We ran r²SCAN+rVV10 on ordered CaGe2As0.5P1.5 in Pm, #6 (+4.5% shear strain between [010] and [001]) (remark: without LO-TO splitting) and found that its highest optical phonon frequency at Γ is 315 cm^-1.